- the reaction CH2CCH* → CH2C* + CH* on Cu(111): rev-vdW-DF2 (remark: not checked against measurements) reaction energy (each species adsorbed separately) 1.33 eV
- Mg substituting for Ga near the a-Al2O3/a-InGaZnO4 interface, distance from interface 1 into the amorphous InGaZnO4: 2.3 Å: TASK (remark: one site in one model; shallow levels aren't counted; includes a wider rearrangement of the stack) stable charge with the Fermi level at the VBM of amorphous InGaZnO4 1 e, stable charge with the Fermi level at the CBM of amorphous InGaZnO4 -1 e
- diamond cubic Si (Fd-3m), interstitial vanadium (V, which isn't a vacancy), net spin 4 μB at charge +1 and 5 μB at charge 0: r2SCAN meta-GGA (remark: the spin is unsure; this level is far from its measurements; such values missed their lab check) emission width at 0 K (electron capture at charge +1) 0.06 eV, emission width at 0 K (hole capture at charge 0) 0.06 eV
- gas-phase reaction SiF3(NiPr2) → SiF3(NHiPr) + propene: CCSD(T)//PBE0-D3(BJ) (remark: not checked against measurements) reaction enthalpy at 298 K 62.1 kJ/mol
- amorphous Al2O3 with 7.2 OH per nm², reaction O-H* + GeCl4 → O-GeCl3* + HCl, 1.11 nm² cell: ωB97M-V//r2SCAN+rVV10 (remark: r2SCAN+rVV10 missed its lab check on barriers; includes a surface proton's move; one patch of a glass that a learned potential made; the slab has a lower form) activation barrier (from the adsorbed state) 0.33 eV
- α-cristobalite SiO2(101) with 4.9 single silanols per nm², Cl atom (in Cl3HHfInO2; bonded to Hf; one of 2 alike) of the adsorbed product of the step In-O-H* + HfCl4 → In-O-HfCl3* + HCl (earlier: InMe3 binds at O-H and loses Me as CH4, then H2O replaces the grafted group's Me with OH, releasing CH4 (twice)), coverage 0.61 per nm²: PBEsol ΔSCF on r2SCAN+rVV10 geometries (remark: its lab check passed, but had no case like this; the product may have lower forms) core-level Cl 2p3/2 binding energy (from the vacuum level of the adsorbate-free surface, calibrated to one measured line) 204.33 eV
- SiMe3(NHSiMe3) adsorbed on diamond(100)-(2×1), with one H on each dimer atom, undissociated, 0.99 molecules/nm²: HSE06-D3//r2SCAN+rVV10 (remark: not checked against measurements) adsorption energy (negative if bound) -0.64 eV
- In2O3:Sn (Ia-3, 6.25% of In sites, [Sn] = 1.9×10²¹ cm⁻³), charge-neutral periodic doping, site bonded to 6 oxygen atoms, cell fixed to the undoped r2SCAN lattice, dopant site symmetry -3, no spin-orbit interaction: LAK on r2SCAN geometries (remark: not checked against measurements; another form is close in energy, and other methods may prefer it) number of free electrons per dopant 1
- gas-phase ion-pair formation e⁻ + GeH2(NCMe) → GeH2⁻ + MeCN⁺ + e⁻, NCMe: acetonitrile: CCSD(T)//ωB97X-D3(BJ) (remark: not checked against measurements) thermochemical threshold energy at 0 K 11.71 eV
- a free-standing (101) film of 16 cation layers cut from polar orthorhombic (Pca21) ZrO2, polar axis c, bare, faces named by its polarization as cut: r2SCAN+rVV10 (remark: this method missed its lab check; the film left that phase as it relaxed, and what it became depends on the search) change from the bulk in the spacing between cation layers 1 and 2 (counted from the polarization's positive face) -18.0 %, change from the bulk in the spacing between cation layers 2 and 3 (counted from the polarization's positive face) 12.0 %, change from the bulk in the spacing between cation layers 3 and 4 (counted from the polarization's positive face) -3.8 %, change from the bulk in the spacing between cation layers 4 and 5 (counted from the polarization's positive face) 0.4 %, change from the bulk in the spacing between cation layers 5 and 6 (counted from the polarization's positive face) -1.2 %, change from the bulk in the spacing between cation layers 6 and 7 (counted from the polarization's positive face) -0.8 %
- β-Si3N4(0001) with 6.0 × 10¹⁴ NH2/cm² and 6.0 × 10¹⁴ NH/cm², etch step (*N)2(*NH)SiF + H2O(g) → (*N)2SiF(OH)···*NH2 (H2O adding across the Si-N back bond (to *NH); biaxially strained by -4%), lateral cell size: 1.38 nm²: rev-vdW-DF2//r2SCAN+rVV10 (remark: not checked against measurements) adsorption energy before reaction (negative if bound) -0.42 eV, reaction energy (from the separated reactants to the product) 0.69 eV
- the gas-phase dissociative electron attachment e⁻ + VOF2 → VOF + F⁻: PBE0-D3(BJ)//ωB97X-D3(BJ) (remark: not checked against measurements) thermochemical threshold energy at 0 K 2.23 eV
- In-Zn-O in the amorphous phase (In:Zn at. ratio 2:1), In atom (bonded to 4 O and 1 H; to 6 O without the defect; 2.02 Å from the defect) at an O vacancy holding one H (charge -1; as H on metal; the missing O was bonded to 3 In; nearest metals In at 2.0 Å, In at 2.0 Å, In at 2.2 Å, In at 3.3 Å and In at 3.8 Å): HSE06 on r2SCAN geometries (remark: such values missed their lab check, which had only other elements; a learned potential made the glass; the structure isn't a minimum in HSE06; it may ionize in a larger cell; metals trap two of the electrons, and in HSE06 such forms are almost never as stable as charge +1; includes a lasting rearrangement of the glass) quadrupole coupling C_Q of ¹¹⁵In -168 MHz
- a shorted capacitor of polar (Pca21) Hf0.5Zr0.5O2 (001) between W(110) electrodes, 8 cation planes thick, ordered alloy, bcc W strained to fit the film, abrupt single-domain model, polarization counted from cubic fluorite, with 1/6 O added for each outermost cation at its top interface, polarized away from the top interface: RPBE on r2SCAN+rVV10 geometries (remark: not checked against measurements; includes any change in the interface's reconstruction) energy change from the stoichiometric interface (relative to O2 at 0 K, uncorrected) -3.48 eV per O added
- nitrogen vacancy near the SiO2/GaN(1-100) interface, d = 1.8 Å from interface 2 into GaN, NN: 4 Ga: r2SCAN meta-GGA (remark: one site in one model; one charge is only metastable; the defect moves or rebonds away from this site; a charge may be bound only by the small cell; the same calculation in HSE06 missed its lab check) transition level above valence band of GaN (+3/+2) -1.38 eV, transition level above valence band of GaN (+2/+1) -0.08 eV
- adsorbed SiFI3 on Ni/Si-terminated NiSi(111): rev-vdW-DF2 F-Si bond length within the adsorbate 1.60 Å, longest Si-I bond length within the adsorbate 2.49 Å